Calculated properties

[r2SCAN meta-GGA] In4GeS3 (space group Pmmn), (100) surface, 11.1 Å film: DOS within ~0.2 eV of EF = 0.271 states/eV per atom